Computed values

Compound, System, Functional, Remark, Distance from the attacked Zn to the leaving O [Å], Distance from the attacked Zn to the molecule's Cl [Å], Distance from the molecule's Cl to the transferred H [Å], Distance from the leaving O to the transferred H [Å]
amorphous Zn2SiO4, "reaction Zn-O + HCl → Zn-Cl + H-O of one molecule with one Zn-O bond, at one 1.92 Å bond picked for a low transition state and for a low product, with the attacked Zn bonded to 4 O, and the leaving O to 1 Si and 2 Zn at angles of 94° and 153° to the bond, in the product", r²SCAN+rVV10, a learned potential made the glass; other bonds change too; the molecule splits at another bond first; the attacked bond doesn't fully break, 2.03, 2.57, 4.03, 1.02